DFT results

1. InGaZnO4 (amorphous, low density, 5.53 g/cm³), In atom (neighbours O at 2.10, 2.10, 2.19, 2.21, 2.22 and 2.35 Å; nearest metal In at 3.23 Å; 4.65 Å from the defect) at an O vacancy with one H 2.4 Å away (charge 0; as H on metal; the missing O was bonded to 2 In and 1 Zn; the metals nearest to the vacant site are In at 1.9 Å, In at 2.3 Å, Zn at 2.4 Å, In at 3.2 Å and Zn at 3.3 Å): LAK on r2SCAN geometries (remark: a learned potential made the glass; this form is never the stable one in HSE06) s-orbital spin population in the atom's PAW sphere 0.002 electrons, p-orbital spin population in the atom's PAW sphere 0.000 electrons, net spin of d character in the atom's projector augmented-wave sphere 0.001 electrons